Simulation summary

A surface Ir atom (bonded to 9 Ir, and to O of the adsorbate; 1.2 Å below the adsorbate-free surface's top heavy atom; one of 2 alike) beside reacted CF3COOH (split into C2F3O2 (on Ir) and H (on O)) on O-covered Ir(111) (0.25 ML, fcc sites, 2×2) (θ = 0.98 nm⁻²) was studied in r2SCAN+rVV10 (remark: other products may be lower), where its Ir-Ir bond length (min) equals 2.66 Å, its largest bond length d(Ir–Ir) equals 2.76 Å and its Ir–O bond length to the adsorbate equals 2.11 Å.